{"compound": "ZrNb4N5", "space_group": "No. 166", "method": "GGA-PBE", "DOS near E_F (about ±0.2 eV) [states/eV per atom]": 0.430}
{"compound": "BN", "space_group": "No. 216", "system": "+2.4% strain applied along the [110] axis", "method": "non-SCC DFTB (tight binding)", "min. optical phonon freq. at Γ (imag. as negative) [cm-1]": 772.8}